Crystal; Functional; Remark; Rate constant k(25 °C) per path for terrace hops [s⁻¹]; Rate constant k(100 °C) per path for terrace hops [s⁻¹]; Rate constant k(250 °C) per path for terrace hops [s⁻¹]
single aluminum adatom at an A-type step, with its square microfacet, on Re(0001); transition-state theory on r2SCAN+rVV10; this method missed its lab check on barriers; 1.5e+10; 4.5e+10; 1.5e+11